{"formula": "zirconium tin sulfide ZrSnS₃", "sg": "Pnma, #62", "case": "at T = 300 K", "xc": "r²SCAN+rVV10", "frequency below which heat is carried (50%) [cm-1]": 44, "frequency below which heat is carried (90%) [cm-1]": 135}
{"formula": "Ca₄SiP₄", "sg": "P4₂/nmc, #137", "case": "at T = 600 K", "xc": "r²SCAN", "frequency below which heat is carried (50%) [cm-1]": 60, "frequency below which heat is carried (90%) [cm-1]": 157}